Computed values

- Ga + Rb system (two neutral atoms in free space), lowest electronic state found, classical scattering by the repulsive part of the potential, Rb striking Ga at rest, by laboratory energy: scalar-relativistic r2SCAN (remark: not checked against measurements) S_n at 223 eV 468 eV Å², S_n at 668 eV 841 eV Å², S_n at 2226 eV 1540 eV Å², S_n at 6677 eV 2420 eV Å²
- CH₃CH₂CHCH* → CH₃CHCHCH* + H* step on the Si-terminated PtSi(011) slab (axes b < a < c): harmonic transition-state theory on rev-vdW-DF2 (remark: this method missed its lab check on barriers) log10(k_f/s⁻¹) at 200 °C 6.1, log10(k_f/s⁻¹) at 300 °C 7.2, log10(k_f/s⁻¹) at 400 °C 7.9, 300 °C reverse rate constant per site at unit coverages, log10(k/s⁻¹) 1.5
- an O vacancy in amorphous In-Ga-Zn oxide (In:Ga:Zn = 10:1:1), 177-atom sample no. 3: DFT (r2SCAN) (remark: a learned potential made the glass; not checked against measurements) mean relative energy of all O-site configurations, each locally relaxed only, vs. the lowest-energy structure found, charge +2 1.53 eV, energy standard deviation over every O site, q = +2, local relaxation only 0.62 eV
- Si(100)-(2×1) with two H per dimer, one on each dimer atom, full inhibitor layer of butylphosphonic acid (bound by BuPO3H2 + H* → PC4H10O3* + H2), 1.18 nm² cell, 5.1 molecules per nm²: r2SCAN+rVV10 (remark: this method missed its lab check on layers' densities and losses; this layer may not form) mean ΔE_r per molecule -1.53 eV, adsorption reaction energy of the weakest-bound molecule in the layer (negative = exothermic) -1.23 eV
- amorphous InGaZnO_x (In/Ga/Zn molar ratio 4/2/3), nearest metal to an H on metal at interstitial H (charge -1): HSE06 ΔSCF on r2SCAN geometries (remark: not checked against measurements; a learned potential made the glass; some sites include a lasting rearrangement of the glass; most sites probably have a lower form) 1σ width of the In 3d core-level shift (CLS) distribution for the 14 sites where that species is In 0.21 eV, 1σ width of the Zn 2p core-level shift (CLS) distribution for the 7 sites where that species is Zn 0.20 eV
- amorphous indium zinc oxide with an atomic In:Zn ratio of 5:1, O atom (bonded to 4 In; 3.89 Å from the defect) at interstitial H (charge -1; as a hydroxyl; nearest metals In at 2.7 Å, In at 2.8 Å, In at 2.8 Å, In at 2.8 Å and In at 2.9 Å): HSE06 on r2SCAN geometries (remark: such values missed their lab check; a learned potential made the glass; metals trap two of the electrons, and in HSE06 such forms are almost never as stable as charge +1; includes a lasting rearrangement of the glass; the sign means little, as η is near 1) ¹⁷O QCC (C_Q) -1.90 MHz
- SiO₂ (amorphous, free surface OH: 1.4 nm⁻²), etch step (*O)3SiF + HF(g) + H2O(g) → (*O)2SiF2 + *OH + H2O(g) (HF breaking the Si-O back bond, with H2O as the proton's relay), at the Si that starts bonded to F at 1.58, O at 1.62, O at 1.64 and O at 1.66 Å, whose 1.66 Å bond breaks, 1.45 nm² cell: r2SCAN+rVV10 (remark: one patch of a glass that a learned potential made; one site of one small amorphous model; the surface is metastable, as it has a lower form) Si-F distance at the transition state (a bond that the reaction forms) 2.16 Å, O-H distance at the transition state (a bond that the reaction forms, shorter of two) 1.32 Å, O-H distance at the transition state (a bond that the reaction forms, longer of two) 2.56 Å, scissile F–H bond length in the transition structure 1.05 Å, scissile O–H bond length in the transition structure 0.97 Å, scissile Si–O bond length in the transition structure 1.71 Å
- near-interface H-decorated C_Si defect in the polar-face SiO₂/4H-SiC stack, 0.8 Å into the 4H-SiC from interface 1, the Si face, (0001), of 4H-SiC against SiO2: hybrid DFT (HSE06) (remark: one site in one model; the passivant doesn't stay bonded at the defect; its depth differs with its charge; this method missed its lab check) isotropic C-13 HFC of the atom with the most spin, q = +2 234.2 MHz